DFT-r2SCAN gives GaEu₂O₄ (space group I4/mmm, no. 139) a formation energy from the elements of -2.87 eV atom⁻¹.
r2SCAN+U gives FeRuSb2O8 (space group Imm2) a theoretical density of 6.52 g cm⁻³ and a density of states at the Fermi level of 0.015 per eV per atom.
DFT-r2SCAN predicts that Mg₃PoS₂ (space group Cmc2₁, no. 36) has a magnetization M of 0.00 Bohr magnetons per atom.
PBE0 predicts that BeCO₃ (space group P4₁22, no. 91) has a magnetization M of 0.00 Bohr magnetons per atom.
DFT-PBE predicts that MnLiN (space group F4̄3m, no. 216) has a highest magnetic moment on any atom of 3.36 Bohr magnetons, a saturation magnetisation μ_0M_s of 0.00 T and a lowest energy among non-FM spin configurations, referenced to FM of -407 meV per magnetic atom.
r2SCAN+rVV10 predicts that K2Mn3SnAs4 (space group Cm) has a magnetization M of 0.00 Bohr magnetons per atom.
r2SCAN+rVV10 gives TcZnCu₂O₆ (space group P1̄, no. 2) a highest magnetic moment on any atom of 0.65 Bohr magnetons, a saturation magnetisation μ_0M_s of 0.10 T and an absolute value of the spin polarization at EF of 100 %.
PBEsol+DMFT at 600 K predicts that MnCO₃·2H₂O (space group C2/c, no. 15) (double counting: following, kelvin: 600) has a magnetic-ion character at the poorer band edge in DMFT, set to 0 if gapless or if a wide band determines the gap of 7 % and a DMFT average long-lived local moment per Mn atom of 4.9 Bohr magnetons.
r2SCAN+rVV10 predicts that CuBaSeI (space group Cc, no. 9) has a formation energy from the elements of -1.29 eV atom⁻¹.
DFT-r2SCAN predicts that Ba₂TlO₃F (space group P4/nmm, no. 129) has a magnetization M of 0.00 Bohr magnetons per atom.
r2SCAN+U gives VCuO₂ (space group C2/c, no. 15) a theoretical density of 5.42 g cm⁻³ and an energy relative to competing phases of 45 meV/atom.
DFT-PBEsol predicts that CuDy₂O₄ (space group Cmce, no. 64) (remark: 4f levels left out) has a calculated E_gap of 0.00 eV.